Computed values

bare amorphous Al2O3, MoF6 adsorbed, 1.11 nm² cell / r2SCAN+rVV10 (remark: one patch of a glass that a learned potential made; the adsorbed molecule has a nearly broken bond) / difference in cell dipole moment, after minus before adsorption (positive if its positive end points outward) -0.19 e Å / ZPVE contribution to the adsorption energy 0.06 eV / harmonic adsorption entropy at 250 °C and 1 bar -191 J/(mol K)